The vacancy-mediated jump of one Ir solute atom into an adjacent vacant W site in W (tungsten) in Im-3m (jump vector (0.5, 0.5, 0.5) in fractional coordinates, jump length 2.74 Å) was studied in RPBE (remark: not checked against measurements), where its migration barrier equals 1.09 eV. Within DFT (r2SCAN), the jump of one solute V atom into a neighboring Ru vacancy in Ru in P63/mmc (2.64 Å jump with fractional vector 0.33, 0.67, 0.5) (remark: not checked against measurements) is found to have a migration barrier of 1.15 eV. Within DFT (r2SCAN), the jump of one matrix ruthenium atom into an adjacent vacant ruthenium site in Ru2Al3 in I4/mmm (jump vector (0, 0, -0.21) in fractional coordinates, jump length 3.02 Å) (remark: not checked against measurements) is found to have a migration barrier of 2.15 eV. Within DFT (r2SCAN), the jump of one matrix aluminum atom into an adjacent vacant aluminum site in Pt2Al3 in P-3m1 (2.87 Å hop from the Al 2d site to a symmetry-equivalent site, Δr = (0.33, 0.67, -0.29) in fractional coordinates) (remark: not checked against measurements) is found to have a migration barrier of 0.81 eV. The jump of one matrix silicon atom into an adjacent vacant silicon site in ZrSi (zirconium monosilicide) in Cmcm (jump vector (0, -0.16, -0.5) in fractional coordinates, jump length 2.44 Å) was studied in DFT (r2SCAN) (remark: not checked against measurements), where its migration barrier equals 0.78 eV. Within DFT (r2SCAN), the jump of one matrix silicon atom into an adjacent vacant silicon site in VSi2 (vanadium disilicide) in P6_222 (jump vector (0.33, 0.65, 0) in fractional coordinates, jump length 2.56 Å) (remark: not checked against measurements) is found to have a migration barrier of 0.51 eV. The jump of one matrix silicon atom into an adjacent vacant silicon site in Hf2Si (dihafnium silicide) in I4/mcm (jump vector (0, 0, -0.5) in fractional coordinates, jump length 2.59 Å) was studied in RPBE (remark: not checked against measurements), where its migration barrier equals 1.54 eV. The jump of one matrix tantalum atom into an adjacent vacant tantalum site in Al3Ta (tantalum trialuminide) in I4/mmm (TiAl3-type (D0_22), jump distance 3.84 Å, fractional displacement (0, -1, 0)) was studied in DFT (r2SCAN) (remark: not checked against measurements; another atom leaves its site on the way), where its migration barrier equals 7.81 eV.